With r2SCAN, we obtain for LiCs2H3 (#63) a r2SCAN Eg w/o SOC of 3.44 eV.

With HSE06, we obtain for RhMnBa2O6 (#225) a max abs(m) in Mn atomic spheres of 3.23 μ_B, a max abs(m) in Rh atomic spheres of 1.20 μ_B and a max abs(m) in O atomic spheres of 0.11 μ_B.

With r2SCAN, we obtain for RuAcRa2O6 (#148) a calculated bandgap of 1.25 eV.

With r2SCAN, we obtain for TiHfN (#12) a shortest Ti–N bond length of 2.10 Å and a shortest Hf–N bond length of 2.22 Å.

With r²SCAN + SOC, we obtain for Mg2Li3BrO6 (#12) a magnitude of the valence-band spin splitting of 0.00 meV, a linear spin-splitting coefficient for holes of 0.00 eV Å, a CB spin splitting of 0.00 meV and a conduction-band spin-splitting coefficient α of 0.00 eV Å.

Calculations on Mg2Ir2Si (C2/c) with r2SCAN yield a worst-axis ρ0λ of 77.6 ×10⁻¹⁶ Ω m².

Calculations on Cu2SrBaSb2 (#164) with r²SCAN+rVV10 yield an ε1 at 633 nm of 16 and an absorptive part ε2 of the complex permittivity for 633 nm light of 19.

Calculations on SrBiO5N (#8) with r2SCAN yield a magnitude of CQ(Bi) of 417 MHz and a highest NQR transition frequency for Bi of 68.8 MHz.

Calculations on HfTi3 (Pmmn) with r2SCAN yield a bare intraband plasma frequency ħω_p of 3.49 eV, an unscreened plasma energy (minimum over polarisation directions) of 3.39 eV, a lowest plasmon excitation energy of 9.48 eV, a fraction of incident sunlight absorbed by an opaque specimen of 40 %, a light transmittance τv of a 10 nm layer of 17 % and a hyperbolic bandwidth of 0.00 eV.

With r2SCAN, we obtain for PdSc3Si3 (#12) a Sc 3d projected DOS at the Fermi level (states/eV per Sc atom) of 0.61, a Pd 4d projected DOS at the Fermi level (states/eV per Pd atom) of 0.17 and a Si 3p projected DOS at the Fermi level (states/eV per Si atom) of 0.18.

With r2SCAN, we obtain for Al2Zn2Ca (#139) a reflectivity at 450 nm of 59 %, a reflectivity at 550 nm of 57 %, a reflectivity at 633 nm of 54 % and a reflectivity at 650 nm of 53 %.

Calculations on BaRuSnP (P4/nmm) with r²SCAN+rVV10 yield a Ba 5d projected DOS at the Fermi level (states/eV per Ba atom) of 0.28, a Ru 4d projected DOS at the Fermi level (states/eV per Ru atom) of 0.25, a Sn 5s projected DOS at the Fermi level (states/eV per Sn atom) of 0.051, a Sn 5p projected DOS at the Fermi level (states/eV per Sn atom) of 0.56 and a P 3p projected DOS at the Fermi level (states/eV per P atom) of 0.13.

Calculations on WCsCl6 (#148) with r²SCAN+U+rVV10 yield an average Cs Bader charge of 0.89 e, an average W Bader charge of 2.39 e and an average Cl Bader charge of -0.55 e.

With r2SCAN, we obtain for Ag2PtMg3 (#164) a rigidity modulus of 34.5 GPa, a tensile modulus of 91.5 GPa, a Poisson's ratio (μ) of 0.33, a ρ_calc of 7.85 g cm⁻³, a B of 88.2 GPa and a universal anisotropy index A^U of 2.8.

Calculations on BaCaGe (Pnma) with r2SCAN yield a rigidity modulus of 19.7 GPa, a tensile modulus of 49.2 GPa, a Poisson's ratio (μ) of 0.25, a ρ_calc of 4.15 g cm⁻³, a B of 32.3 GPa and a universal anisotropy index A^U of 0.40.

Calculations on Au6PdBa12 (#148) with r2SCAN yield a calculated band gap including spin-orbit coupling of 0.00 eV.